{"compound": "monoclinic Bi2Sb2Se3Te3", "space_group": "P2/m, #10", "system": "two-dimensional structure, 2 layers", "method": "HISS+SOC", "E_vac − E_CBM [eV]": 5.2}
{"compound": "orthorhombic MgCdZnTe3", "space_group": "Imm2, #44", "system": "(010) surface plane, 11.2 Å film", "method": "LDA", "E_vac − E_CBM [eV]": 3.8}
{"compound": "monoclinic Cs2BeO2", "space_group": "C2/m, #12", "system": "(010) surface plane, 5.9 Å film", "method": "PBEsol", "E_vac − E_CBM [eV]": 1.0}
{"compound": "monoclinic CaVAs2O8", "space_group": "C2/m, #12", "system": "(100) surface plane, 8.0 Å film", "method": "r2SCAN", "E_vac − E_CBM [eV]": 6.5}
{"compound": "AgSbS", "space_group": "Pnma", "system": "(100) surface, 18.5 Å film", "method": "mBEEF", "E_vac − E_CBM [eV]": 4.4}
{"compound": "tetragonal NaBaAgSnSe4", "space_group": "I-4, #82", "system": "(100) surface plane, 7.4 Å film", "method": "PBEsol+D3(BJ)+SOC", "E_vac − E_CBM [eV]": 3.8}
{"compound": "hexagonal SnZnTe2", "space_group": "P6_3mc, #186", "system": "two-dimensional structure, 1 layer", "method": "PBEsol+D3(BJ)", "remark": "doubtful", "E_vac − E_CBM [eV]": 4.8}
{"compound": "CdHg2S3", "space_group": "I-4m2", "system": "(100) surface, 8.3 Å film", "method": "r2SCAN", "E_vac − E_CBM [eV]": 4.7}
{"compound": "K2PbSn2Se4", "space_group": "C2/m", "system": "(010) surface, 8.3 Å film", "method": "r2SCAN", "E_vac − E_CBM [eV]": 2.5}
{"compound": "monoclinic ordered Sr0.5Ca0.5O2", "space_group": "C2/m, #12", "system": "(010) surface plane, 9.5 Å film", "method": "r2SCAN+D4", "E_vac − E_CBM [eV]": 1.2}
{"compound": "rhombohedral KUF6", "space_group": "R-3, #148", "system": "(11-20) surface plane, 11.5 Å film", "method": "PBEsol", "E_vac − E_CBM [eV]": 5.7}
{"compound": "monoclinic ScO2 (scandium dioxide)", "space_group": "C2/m, #12", "system": "(010) surface plane, 10.1 Å film", "method": "PBEsol", "E_vac − E_CBM [eV]": 1.8}
{"compound": "tetragonal La2NBi", "space_group": "P4/nmm, #129", "system": "(100) surface plane, 4.8 Å film", "method": "PBEsol", "E_vac − E_CBM [eV]": 2.4}
{"compound": "orthorhombic CsNa2F3", "space_group": "Immm, #71", "system": "(010) surface plane, 9.1 Å film", "method": "WC", "E_vac − E_CBM [eV]": 1.0}
{"compound": "orthorhombic Sr2ZnPAs", "space_group": "Cmc2_1, #36", "system": "(110) surface plane, 4.1 Å film", "method": "HSE06", "E_vac − E_CBM [eV]": 1.9}
{"compound": "WMoSeTe3", "system": "sulfur substitutional on tellurium (S_Te) (site 1 of 3) in a sheet, 1 in 18", "method": "HSE06", "remark": "doubtful", "E_vac − E_CBM [eV]": 3.8}
{"compound": "gamma-MnO2", "space_group": "C2/m", "system": "(001) surface, 19.6 Å film", "method": "HISS", "remark": "not the ground state", "E_vac − E_CBM [eV]": 6.9, "measured": "MnO2 (β, P42/mnm): electron affinity 5.29 eV (pyrolytic, n-type, high vacuum after heat treatment)"}
{"compound": "KZrSe2F", "space_group": "P21/m", "system": "(010) surface, 3.8 Å film", "method": "HISS", "E_vac − E_CBM [eV]": 3.5}
{"compound": "Cd4HgSSe4", "space_group": "Imm2", "system": "(100) surface, 6.4 Å film", "method": "BLYP", "E_vac − E_CBM [eV]": 3.9}
{"compound": "rhombohedral LuScO2", "space_group": "R-3m, #166", "system": "(11-20) surface plane, 5.2 Å film", "method": "HSE06", "E_vac − E_CBM [eV]": 2.5}
{"compound": "tetragonal Li2RaSnSe4", "space_group": "I-42m, #121", "system": "(100) surface plane, 10.7 Å film", "method": "TASK", "E_vac − E_CBM [eV]": 3.4}
{"compound": "monoclinic MnNi2S6", "space_group": "C2/m, #12", "system": "two-dimensional structure, 1 layer", "method": "MS1", "E_vac − E_CBM [eV]": 5.3}
{"compound": "tetragonal BSi2As", "space_group": "I-42d, #122", "system": "(110) surface plane, 3.6 Å film", "method": "PBEsol+D3(BJ)", "E_vac − E_CBM [eV]": 4.4}
{"compound": "rhombohedral Ca2LuSbO6", "space_group": "R-3, #148", "system": "(11-20) surface plane, 11.4 Å film", "method": "PBEsol+D3", "E_vac − E_CBM [eV]": 3.2}